Simulation summary

titanium interstitial in amorphous SiO₂, charge state +1, E_F at midgap, averaged over the lowest-energy site of each cell by HSE06 on r2SCAN geometries (remark: not checked against measurements; a learned potential made the glass) => solution energy (against a free Ti atom) -4.04 eV
cubic MgO (Fm3̄m), O-site vacancy, total magnetic moment 1 μB for q = +1 and 0 μB for q = 0 by r2SCAN (remark: such energies were too low in their lab check) => vertical emission energy if radiative (electron capture at charge +1) 1.43 eV, vertical photoionization energy (electron release from charge 0) 3.78 eV, vertical emission energy if radiative (hole capture at charge 0) 1.91 eV, vertical photoionization energy (hole release from charge +1) 4.26 eV
theta-Al₂O₃, pair made of a Si-on-Al substitution and a Si-on-Al substitution, charge -1, spin 1/2, on the Al site with 4 O at a mean 1.77 Å and the Al site with 6 O at a mean 1.93 Å, about Cs symmetry, nucleus: Si with 3 O at 1.67 to 1.70 Å and 1 Si at 2.23 Å, part of the defect and with the most spin by r2SCAN on HSE06 geometries (remark: this charge is never the stable one; the isotropic part lacks core polarization) => isotropic ²⁹Si hyperfine coupling a -86.9 MHz, axial ²⁹Si hyperfine coupling b (A∥ = a + 2b) -18.3 MHz
cubic Al (Fm3̄m), substitutional Ir dopant by optB86b-vdW on r2SCAN geometries (remark: not checked against measurements) => solution energy (against bulk Ir) -1.78 eV
first intermediate in the aqueous oxidation of the Si-As bond of SiH2(OH)-AsH2 (a cluster model of arsenic-doped silicon) by H2O2 with HCl, 3 further explicit waters, etchant at 1 mol/L, its parts already together, multistep oxidation; at this point: adduct by B3LYP-D4/C-PCM => Si-As distance (bond to the leaving group) 2.388 Å
zinc-blende InP (F-43m), Ag on In's site, net spin 2 μB at charge 0 and 1 μB at charge -1 by HSE06 (remark: such barriers missed their lab check, and real ones can be far lower) => Marcus capture barrier (electron capture at charge 0) 1.75 eV, Marcus capture barrier (hole capture at charge -1) 0.11 eV
parallel bilayer of WSi2N4 with its upper layer shifted 1/6 of the cell's long diagonal from AbBcBbA AbBcBbA stacking, at +2% biaxial strain, sites lettered from the bottom, anions in capitals, AbBcBbA BcCaCcB is at 1/3 by r2SCAN+rVV10 (remark: not checked against measurements) => energy relative to AbBcBbA BcCaCcB stacking 43.74 meV per unit cell, interlayer spacing between the facing atomic planes 3.275 Å, electrostatic potential step (vacuum above minus below) 31.6 mV
ZnSnO₃ with an amorphous structure, reaction Zn-O + H2O → Zn-OH + H-O of one molecule with one Zn-O bond, site: one bond selected for low TS energy, length: 2.01 Å, attacked Zn neighbours: 4 O, leaving O neighbours: 2 Sn + 1 Zn, angles to the bond at O: 98°, 132° by rev-vdW-DF2 on r2SCAN+rVV10 geometries (remark: the same calculation in r2SCAN+rVV10 missed its lab check on reaction energies; a learned potential made the glass; other bonds change too; the search is unsure in glasses with a metal; includes a lasting rearrangement of the glass) => reaction energy (from the free gas and the empty glass, negative if favourable) 0.11 eV
an extra Mo atom in amorphous Y2O3, charge +3, Fermi level at mid-gap, mean over cells' lowest sites by PBEsol on r2SCAN geometries (remark: not checked against measurements; a learned potential made the glass; the glass settled further in some cells) => solution energy (against bulk Mo) 1.20 eV, solution energy (against a free Mo atom) -5.91 eV
HI adsorbed on the MeCp-precovered Ir(111) surface (1.9 MeCp/nm²), 1.61 nm² of surface per periodic cell by optB88-vdW//rev-vdW-DF2 (remark: the same calculation in rev-vdW-DF2 missed its lab check on clean surfaces) => adsorption energy (negative if bound) -0.52 eV
pristine tantalum (110) substrate, Ru atom (in C14H17Ru; bonded to 7 C, and to 3 Ta of the surface) of reacted Ru(EtCp)2 (split into C14H17Ru (on Ta) and H (on Ta)), adsorption density 0.81 nm⁻² by r2SCAN+rVV10 (remark: other products may be lower) => shortest bond length Ru-C 2.21 Å, longest bond length Ru-C 2.50 Å, shortest bond length Ru-Ta (to the surface) 2.65 Å, longest bond length Ru-Ta (to the surface) 2.99 Å, height above the adsorbate-free surface's top heavy atom 2.2 Å
Sb-doped ZnTe (F-43m, 5.6×10²⁰ cm⁻³, 3.12% of Te sites substituted), without spin-orbit coupling, r2SCAN+rVV10 cell size and shape kept as before doping, periodically spaced neutral dopants by r2SCAN (remark: not checked against measurements) => Fermi level below the valence band edge (undoped host with as many holes in jellium) 0.160 eV